Calculated properties

| crystal | space group | case | method | remark | formation energy E_f [eV] |
|---|---|---|---|---|---|
| CdHgZnTe3 | Imm2 | neutral Cd vacancy, 30-atom cell, from the pure elements | PET-OMAD-S (machine-learned potential) | - | 2.01 |
| GeSb2Se2Te2 | R3m | neutral Sb vacancy (next to 3 Se and 3 Te), 28-atom cell, from the pure elements | optB88-vdW | doubtful: it includes the strain energy of another functional's geometry | 0.98 |
| rhombohedral ordered GaAs0.25Sb0.75 | R3m | neutral Ga monovacancy (V_Ga) (site 3 of 4), relative to the pure elements, supercell of 32 atoms | PET-OMat-S (machine-learned potential) | - | 1.81 |
| orthorhombic ordered Hf0.25Zr0.75O2 | Amm2 | neutral Zr monovacancy (V_Zr) (site 2 of 2), relative to the pure elements, supercell of 24 atoms | DFT-PBEsol | - | 16.97 |
| monoclinic RbLi2CaSe4 (rubidium lithium calcium selenide) | Cm | neutral Rb interstitial (Rb_i), relative to the pure elements, supercell of 32 atoms | DFT (LDA) | - | 0.00 |
| trigonal S3SeSnTi | P3m1 | neutral Se monovacancy (V_Se), relative to the pure elements, supercell of 24 atoms | PBE+D3(BJ) | - | 1.16 |
| BiTeI | P3m1 | neutral H interstitial, 27-atom cell, from the pure elements | PBE+D3(BJ) | doubtful | 1.08 |
| L10 GaTi | - | neutral O interstitial (O_i), in the gallium-rich limit, using a cell of 32 atoms | SevenNet-0 (machine-learned potential) | - | -3.02 |
| 2H-MoSe2 | P63/mmc | neutral Mo monovacancy (V_Mo), in the molybdenum-rich limit, using a cell of 24 atoms | r2SCAN+rVV10 | doubtful: it includes the strain energy of another functional's geometry | 5.55 |
| TiMoS2Se2 | P3m1 | neutral Se-on-S antisite (site 4 of 4), 36-atom cell, from the pure elements | MACE-MPA-0 (machine-learned potential) | doubtful: it includes the strain energy of another functional's geometry | 0.41 |
| orthorhombic BN | Fmm2 | neutral H interstitial (H_i), in the nitrogen-rich limit, using a cell of 24 atoms | rev-vdW-DF2 | - | 3.15 |
| tetragonal As2Cu2Mg3Te | P4/mmm | neutral Cu monovacancy (V_Cu), relative to the pure elements, supercell of 32 atoms | DFT-PBEsol | - | -0.15 |